formula; case; theory; remark; quadrupole coupling constant eQV_zz/h for titanium-47 [MHz]
rutile (TiO2); tungsten substituting for titanium (WTi), charge +1, spin 1/2, about D2h symmetry, nucleus: Ti with 6 O at 1.93 to 1.99 Å, 2.98 Å from the atom with the most spin, mean of 2 alike; r2SCAN on HSE06 geometries; not checked against measurements; -12.9